Calculated properties

Task: estimate the r²SCAN-D4//ωB97X-D3(BJ) result for dissociative electron attachment to gas-phase TaF3Cl2 yielding F⁻ and TaF2Cl2 (remark: not checked against measurements).
Answer: thermochemical threshold energy at 0 K 2.56 eV

Q: What does r²SCAN give for an In atom (neighbours O at 2.11, 2.13, 2.14, 2.15 and 2.16 Å; nearest metal Zn at 3.03 Å; 3.25 Å from the defect) at an O vacancy (charge +1; the missing O was bonded to 1 In, 1 Ga and 1 Zn; nearest metals Ga at 1.7 Å, In at 2.0 Å, Zn at 2.3 Å, In at 3.2 Å and Zn at 3.4 Å) in amorphous In-Ga-Zn oxide (In:Ga:Zn = 4:2:3) (remark: a learned potential made the glass; this form is never the stable one in HSE06)?
A: The net s spin on the atom (in its PAW sphere) is -0.001 electrons, the net p spin on the atom (in its PAW sphere) is -0.001 electrons and the net d spin on the atom (in its PAW sphere) is 0.000 electrons.

Task: estimate the r²SCAN on HSE06 geometries result for the Ca_i defect in c-Si (charge +1, spin 1/2, about C3v symmetry, nucleus: Si with 4 Si at 2.34 to 2.50 Å and 1 Ca at 2.83 Å, 2.83 Å from the atom with the most spin, mean of 3 alike) (remark: probably depends on the cell's size).
Answer: net spin on the atom (in its Voronoi cell) 0.045 electrons

Task: estimate the r²SCAN result for cation-deficient wurtzite AlN with 2.08% of cation sites vacant to compensate Si on 6.25% of cation sites ((0001) film at +2% biaxial strain, one quasi-random Al44Si3N48 cell, single domain) (remark: not checked against measurements).
Answer: piezoelectric constant e33 1.85 C/m², piezoelectric constant e31 -0.45 C/m², piezoelectric constant e15 -0.17 C/m² and piezoelectric constant e31,f of a clamped film -1.03 C/m²

Q: What does RPBE + harmonic transition-state theory on rescaled r²SCAN geometries and vibrations give for interstitial fluorine (F_i) diffusion in cubic W [Im-3m] (under 1 bar each of HF and H2, as if the solution stayed dilute and no compound formed) (remark: not checked against measurements)?
A: The log10 of the permeability in atoms/(m s) (100 °C) is -67.4, the log10 of the permeability in atoms/(m s) (400 °C) is -29.6 and the log10 of the permeability in atoms/(m s) (800 °C) is -12.0.

Q: What does r²SCAN give for the N_C–N_C center in 4H-SiC (4H polytype, charge 0, Cs symmetry, local vibrational mode: the 2nd highest of 2, in a phonon gap)?
A: The share of the mode's kinetic energy (on the defect's N with the longer distance to its nearest Si) is 0.58, the share of the mode's kinetic energy (on a Si 1.86 Å from the defect's N) is 0.11, the share of the mode's kinetic energy (on a Si 1.84 Å from the defect's N) is 0.03 and the angle of the motion from the c axis (for the defect's N with the longer distance to its nearest Si) is 32 degrees.

Task: estimate the ωB97X-D3(BJ) result for the gas-phase reaction HCl + Si(NH2)3 → H + SiCl(NH2)3 (second reactant: a molecular model of a K centre, which is a threefold Si with an unpaired electron; surface modeled: silicon nitride).
Answer: reaction entropy at 298 K and 1 bar -50.3 J/(mol K) and zero-point contribution to the reaction enthalpy -8.6 kJ/mol

Task: estimate the PBEsol ΔSCF on HSE06 geometries result for the mean line of the regular O atoms inside the amorphous InGa3Zn2O8 in a stack of a-HfO2/a-InGa3Zn2O8 stack (remark: one small model of the interface).
Answer: core-level O 1s binding energy (from the valence band maximum of amorphous InGa3Zn2O8, calibrated to one measured line) 529.15 eV

Task: estimate the LC-ωPBE-D3(BJ)/SMD//B3LYP-D4 with no outer waters and a literature proton hydration energy result for [Ni(H2O)6]²⁺(aq) ⇌ [Ni(OH)(H2O)5]⁺(aq) + H⁺(aq) (remark: the same calculation in ωB97M-V/SMD missed its lab check; the method's mean absolute error on like measurements is 4.1 log units).
Answer: pKa at 25 °C 10.7

Q: What does r²SCAN+rVV10 give for the reaction Si-O + HBr → Si-Br + H-O of one molecule with one Si-O bond in a-SiO2 (at one 1.6 Å bond picked as typical, with the attacked Si bonded to 4 O, and the leaving O to 2 Si at an angle of 165° to the bond) (remark: not checked against measurements; a learned potential made the glass)?
A: The energy of the molecule beside the bond before it reacts (relative to the free gas and the empty glass) is -0.45 eV.

Task: estimate the scalar-relativistic r²SCAN result for a free pair of neutral cesium and thallium atoms (lowest electronic state found, spin-unrestricted).
Answer: expectation value of S² (0.4 Å apart) 2.01, expectation value of S² (0.45 Å apart) 2.01, expectation value of S² (0.5 Å apart) 2.01, expectation value of S² (0.6 Å apart) 1.01, expectation value of S² (0.7 Å apart) 2.01 and expectation value of S² (0.8 Å apart) 6.05

Task: estimate the HSE06 on r²SCAN geometries result for a Ga atom (neighbours O at 1.82, 1.86, 1.88 and 1.91 Å; nearest metal Ga at 2.97 Å; 5.14 Å from the defect) at an O vacancy holding one H (charge 0; as H on metal; the missing O was bonded to 2 Ga and 2 Zn; nearest metals Zn at 1.8 Å, Zn at 2.2 Å, Ga at 2.7 Å, Ga at 3.1 Å and Ga at 3.4 Å) in amorphous 1:3:6 indium-gallium-zinc oxide (remark: a learned potential made the glass; this form is never the stable one in HSE06).
Answer: net s spin on the atom (in its PAW sphere) 0.002 electrons, net p spin on the atom (in its PAW sphere) 0.001 electrons and net d spin on the atom (in its PAW sphere) 0.001 electrons

Task: estimate the rev-vdW-DF2 result for CH3CCHC adsorbed on Co/Si-terminated CoSi(100).
Answer: net Bader charge on the adsorbate -1.88 e, work function change on adsorption (one adsorbate per 1.17 nm²) -0.34 eV and highest harmonic wavenumber of the adsorbate 3010 cm-1

Q: What does scalar-relativistic PBE0 give for a free pair of neutral manganese and rhenium atoms (lowest electronic state found, spin-unrestricted) (remark: unlike r2SCAN's)?
A: The net number of unpaired spins (0.45 Å apart) is 4.

Task: estimate the rev-vdW-DF2 result for SiCl4/IrSi(011), Si-terminated, axes b < a < c.
Answer: Cl-Si bond length within the adsorbate 2.04 Å

Task: estimate the RPBE//rev-vdW-DF2 result for Co(CH3NC(CH2)NCH3)(Me-amd) adsorbed on Si-terminated CoSi2(111) (Me-amd: N,N'-dimethylacetamidinate) (remark: the same calculation in rev-vdW-DF2 missed its lab check).
Answer: formation energy (against Co(s), CH4(g), NH3(g) and H2(g)) 10.78 eV

Q: What does PBE0-D3(BJ) give for gaseous Ru(dmap)3 (dmap: 1-dimethylamino-2-propoxo)?
A: The dipole moment is 3.10 D, the HOMO energy is -4.47 eV, the calculated HOMO-LUMO gap is 3.74 eV, the zero-point energy is 1371.7 kJ/mol, the standard entropy at 298 K is 698 J/(mol K) and the harmonic wavenumber of the strongest infrared band is 3016 cm-1.

Q: What does optB88-vdW//rev-vdW-DF2 give for the reaction RhCp(CO)2* → Rh(cyclo[CCHCHCHCH])(CO)2* + H* on Rh(211) (remark: the same calculation in rev-vdW-DF2 missed its lab check; the barrier may be too low, as DFT didn't follow the whole path; it probably has a faster way to split)?
A: The energy of the transition state relative to the gas-phase reactant is -4.08 eV.

Task: estimate the ωB97M-V//r²SCAN+rVV10 result for the reaction O-H* + HfCl4 → O-HfCl3* + HCl on hydroxylated m-ZrO2(-111) surface (4.5 bridging OH/nm²) (1.33 nm² cell) (remark: r2SCAN+rVV10 missed its lab check on barriers; a higher saddle may lie on the way; an unconfirmed saddle; includes a rearrangement of the surface; the saddle covers only part of the step; the saddle may be that of another motion).
Answer: activation barrier (from the adsorbed state) 1.29 eV

Q: What does r²SCAN+rVV10 give for polar o-Hf0.5Zr0.5O2 with 3.12% of the cations replaced by Ca and 1.56% of the O sites left vacant as compensation ((001) film at -3% biaxial strain, one quasi-random Zr16Hf15CaO63 cell, single domain, axis 1 the long one and 3 along the polarization as counted from fluorite) (remark: functionals disagree widely)?
A: The clamped-ion piezoelectric constant e33 is 0.66 C/m² and the internal-strain part of the piezoelectric constant e33 is -1.15 C/m².

Q: What does r²SCAN give for a-InGaZnO4 (cooled at 270 K/ps) with interstitial H (charge +1, as a hydroxyl whose O is bonded to Ga at 1.92 Å, Zn at 2.17 Å, In at 2.19 Å, with the next O 1.73 Å from H) (remark: a learned potential made the glass; this method's wavenumbers just missed their lab check)?
A: The harmonic O-H stretch wavenumber is 3234 cm-1, the O-H bond length is 0.989 Å and the Bader charge of H is 0.61 e.

Task: estimate the r²SCAN result for the Zn_In–H_i center in bixbyite In2O3 (charge 0, on the In site with 6 O at 2.13 to 2.23 Å) (remark: such values missed their lab check, which had only other elements).
Answer: initial-state In 3d binding-energy shift from the perfect crystal (one atom 3.3 Å from the defect's centre, the 3rd highest in value of 3 sorts there) 0.02 eV, initial-state In 3d binding-energy shift from the perfect crystal (mean over 2 atoms 3.3 Å from the defect's centre, the 2nd highest in value of 3 sorts there) 0.10 eV, initial-state In 3d binding-energy shift from the perfect crystal (one atom 3.3 Å from the defect's centre, the highest in value of 3 sorts there) 0.23 eV, initial-state In 3d binding-energy shift from the perfect crystal (one atom 3.4 Å from the defect's centre) 0.00 eV and initial-state In 3d binding-energy shift from the perfect crystal (one atom 4.0 Å from the defect's centre) -0.14 eV

Task: estimate the ωB97M-V//ωB97X-D3(BJ) result for the gas-phase dissociation Si(iPr)4⁺ → Si(iPr)3 + iPr⁺ (remark: not checked against measurements).
Answer: dissociation energy at 0 K 2.65 eV

Task: estimate the r²SCAN+rVV10 result for an isolated TiO2(110) slab of 2 cation planes built from the α-PbO2-like Pbcn phase (indexed on a 4.5 × 5.5 × 4.9 Å cell, bare) (remark: not checked against measurements).
Answer: spacing between cation layers 1 and 2 (counted from the surface, mean of both faces) 3.457 Å

Task: estimate the B2GP-PLYP-D3(BJ)//ωB97X-D3(BJ) result for the gas-phase dissociation RhCp(CO)(CNMe) → Rh(CO)(CNMe) + Cp (CNMe: methyl isocyanide) (remark: not checked against measurements).
Answer: bond dissociation energy at 0 K 3.83 eV

Task: estimate the ωB97M-V//ωB97X-D3(BJ) result for the gas-phase dissociation MoCl2(PMe3)⁻ → MoCl(PMe3)⁻ + Cl (remark: not checked against measurements; a ground state's spin is unsure).
Answer: dissociation energy at 0 K 4.52 eV

Q: What does r²SCAN with HSE06 band edges + a hydrogenic model with r²SCAN's band mass give for the Mg_i defect in zincblende AlP (remark: a lower state may be missing)?
A: The transition level above valence band (+2/+1) is 2.08 eV, the transition level below conduction band (+2/+1) is 0.20 eV, the transition level above valence band (+1/0) is 2.23 eV and the transition level below conduction band (+1/0) is 0.05 eV.

Q: What does r²SCAN+rVV10 give for ZrO2:Sb (18.8 cat%) in the monoclinic P21/c phase with compensating V_O on 4.69% of sites (stress-free, one quasi-random Zr26Sb6O61 cell) (remark: not checked against measurements)?
A: The shortest edge of the pseudocubic cell is 5.185 Å, the middle edge of the pseudocubic cell is 5.218 Å and the longest edge of the pseudocubic cell is 5.413 Å.

Task: estimate the ωB97X-D3(BJ) result for the saddle point for the gas-phase AlH(CH3)2 + Si2Cl6 → AlH(SiCl3)(CH3) + SiCl3CH3 silylation reaction (singlet path).
Answer: magnitude of the imaginary frequency 86 cm-1, Al-Cl distance (additional bond between the two reactants) 2.38 Å, Al-Cl Mayer bond order (additional bond between the two reactants) 0.51, Al-Si distance (additional bond between the two reactants) 2.92 Å, Al-Si Mayer bond order (additional bond between the two reactants) 0.15 and total Hirshfeld charge on the first reactant's atoms 0.11 e

Q: What does GGA-PBEsol give for interstitial Si in alpha-Al2O3 [R-3c] (in the lowest form on its migration path) (remark: depends on the cell's size; a rival form or path lies close; not checked against measurements)?
A: The lowest principal value of the elastic dipole (positive if it expands the crystal) (charge +4, Fermi level at the valence band top) is 6.8 eV, the middle principal value of the elastic dipole (positive if it expands the crystal) (charge +4, Fermi level at the valence band top) is 6.8 eV and the highest principal value of the elastic dipole (positive if it expands the crystal) (charge +4, Fermi level at the valence band top) is 53.0 eV.

Task: estimate the r²SCAN result for an O atom (bonded to 4 In; 3.29 Å from the defect) at interstitial H (charge -1; as a hydroxyl; nearest metals Ga at 2.3 Å, In at 2.4 Å, In at 2.6 Å, Zn at 2.7 Å and In at 2.9 Å) in amorphous 2:1:2 indium-gallium-zinc oxide (remark: not checked against measurements; a learned potential made the glass; metals trap two of the electrons, and in HSE06 such forms are almost never as stable as charge +1; without the cell's charged background, about 0.2 eV higher per unit of positive charge; with the core hole its sign may differ).
Answer: initial-state O 1s binding-energy shift (relative to its element's mean in the defect-free film) 0.34 eV and initial-state O 1s binding-energy shift (relative to the same atom without the defect) -0.32 eV

Task: estimate the r²SCAN result for an O atom (bonded to 1 In, 1 Ga and 1 Zn; 2.83 Å from the defect) at an O vacancy holding two H (charge 0; as two H on metals; the missing O was bonded to 1 In, 1 Ga and 2 Zn; nearest metals In at 1.9 Å, Zn at 2.4 Å, Zn at 2.4 Å, Ga at 2.7 Å and Zn at 3.4 Å) in amorphous 1:1:2 indium-gallium-zinc oxide (remark: not checked against measurements; a learned potential made the glass; includes a lasting rearrangement of the glass; with the core hole its sign may differ).
Answer: initial-state O 1s binding-energy shift (relative to its element's mean in the defect-free film) -0.14 eV and initial-state O 1s binding-energy shift (relative to the same atom without the defect) 0.23 eV